DFT results

Formula, Case, Theory, Remark, Result
an O vacancy near the interface of amorphous SiO2 on monolayer MoS2, "3.2 Å into the amorphous SiO2 from interface 1, total charge 0, reaction: Si-Si + H2 → Si-H + H-Si", r2SCAN+rVV10, one path at one site in one model; may include a change elsewhere in the stack; not checked against measurements, "Ea,fwd 2.21 eV; reverse reaction barrier 3.00 eV; energy of reaction (final minus initial state) -0.79 eV"
O vacancy near the interface of a SiO2 layer on the polar faces of GaN, "1.1 Å into the amorphous SiO2 from interface 2, the N face, (000-1), of GaN against SiO2, total charge 0, reaction: Si-Si + H2O → Si-OH + H-Si", r²SCAN, one path at one site in one model; an end point may not be fully relaxed; not checked against measurements, "Ea,fwd 2.00 eV"
"three-coordinated Si bonded to one Ge, one O and one Si near the interface of HfO2/SiO2 on Si0.75Ge0.25(001) biaxially strained to Si", "0.6 Å into the Si0.75Ge0.25 from interface 1, the upper (001) face of Si0.75Ge0.25 against SiO2, total charge 0, reaction: Si-H + H2S → Si-SH + H2", r2SCAN+rVV10, one path at one site in one model; an end point may not be fully relaxed; the reactants have a lower arrangement; not checked against measurements, "Ea,fwd 3.48 eV"
"near-interface As dangling bond back-bonded to one Al, one Ga and one In in Al2O3/As-terminated In0.5Ga0.5As(001)", "1.0 Å into the In0.5Ga0.5As from interface 2, the lower As-terminated (001) face of In0.5Ga0.5As against Al2O3, total charge 0, reaction: As-H → bare As + H on a nearby anion", HISS, "one path at one site in one model; may include a change elsewhere in the stack; more than one step, with one saddle converged; not checked against measurements", "Ea,fwd 1.06 eV; reverse reaction barrier 0.70 eV"
a regular Zr-O bond near the interface of amorphous ZrO2 on amorphous Al2O3, "1.3 Å into the amorphous ZrO2 from interface 1, total charge 0, reaction: Zr-O + H2 → Zr-H + H-O", RPBE, one path at one site in one model; not checked against measurements, "Ea,fwd 0.39 eV; reverse reaction barrier 0.70 eV; energy of reaction (final minus initial state) -0.31 eV"
"three-coordinated Si dangling-bond site (neighbours: two Si, one O) near the interface of Al-doped HfO2/SiO2 on a Si(001) substrate", "0.4 Å into the Si from interface 4, the lower (001) face of Si against SiO2, total charge 0, reaction: Si• + H2 → Si-H + H", RPBE, "one path at one site in one model; the released atom ends up bonded, not free; an end point may not be fully relaxed; more than one step, with one saddle converged; the path dips below its start; the reactants have a lower arrangement; the same calculation in HSE06 missed its lab check", "Ea,fwd 0.84 eV"
"As DB (neighbors: 2 Ga, 1 Al) near the Al2O3/GaAs(001) interface (As-terminated GaAs)", "1.0 Å into the GaAs from interface 2, the lower As-terminated (001) face of GaAs against Al2O3, total charge 0, reaction: As-H + H′2 → As-H′ + HH′", r2SCAN+rVV10, one path at one site in one model; not checked against measurements, "Ea,fwd 1.57 eV; reverse reaction barrier 1.74 eV; energy of reaction (final minus initial state) -0.17 eV"
vacant N site near the boundary between Al2O3 and GaN(0001), "3.5 Å into the GaN from interface 2, the N face, (000-1), of GaN against Al2O3, total charge +2, reaction: H in the N vacancy → the vacancy + H on a nearby anion", HSE, one path at one site in one model; not checked against measurements, "Ea,fwd 2.45 eV; reverse reaction barrier 1.36 eV; energy of reaction (final minus initial state) 1.09 eV"
V_O near the interfaces of SiO2 on the two polar faces of 4H-SiC, "2.6 Å into the amorphous SiO2 from interface 2, the C face, (000-1), of 4H-SiC against SiO2, total charge 0, reaction: Si-Si + H2O → Si-OH + H-Si", r²SCAN, "one path at one site in one model; the top is that of the reactants' approach, before the bond breaks; the reactants have a lower arrangement; the bond breaks after this top; not checked against measurements", "Ea,fwd 0.83 eV"
a Ga dangling bond (backed by three N) near the interface of Al2SiO5 on GaN(0001), "0.9 Å into the GaN from interface 1, the Ga face, (0001), of GaN against Al2SiO5, total charge 0, reaction: among the atoms of Ga• + H2, a step that breaks H-H and forms Ga-H", HISS, one path at one site in one model; a more direct path may be much lower; not checked against measurements, "Ea,fwd 0.61 eV"
In-centred dangling bond with As₂O₂ back-bonding near the In-terminated InAs(001)/Al2O3 interface, "1.0 Å into the InAs from interface 1, the upper cation-terminated (001) face of InAs against Al2O3, total charge 0, reaction: In• + HF → In-F + H", r²SCAN, "one path at one site in one model; the released atom ends up bonded, not free; an end point may not be fully relaxed; may include a change elsewhere in the stack; the path dips below its start; the reactants have a lower arrangement; a carrier stays in the bands, so the reacting atoms have another charge; not checked against measurements", "Ea,fwd 0.30 eV; energy of reaction (final minus initial state) -0.04 eV"
an O dangling bond (backed by one Si) near the interface of SiO2 on Si0.75Ge0.25(110) strained to Si, "5.7 Å into the amorphous SiO2 from interface 1, total charge 0, reaction: O-H + H′2 → O-H′ + HH′", HISS, one path at one site in one model; the same calculation in HSE06 missed its lab check, "Ea,fwd 3.00 eV; reverse reaction barrier 3.00 eV; energy of reaction (final minus initial state) 0.00 eV"